{"formula": "InBi", "sg": "P4/nmm", "case": "-3.6% biaxial strain in the (100) plane", "xc": "r2SCAN meta-GGA", "remark": "doubtful", "mean Fermi velocity [10⁵ m/s]": 6.173, "energy relative to the unstrained cell [meV/atom]": 10.68}
{"formula": "InGe₂", "sg": "I4/mmm", "xc": "HSE06 hybrid DFT", "remark": "doubtful: it relaxed to a cell whose proportions differ from the given one's by over 8%; without LO-TO splitting", "highest zone-center phonon frequency [cm⁻¹]": 122}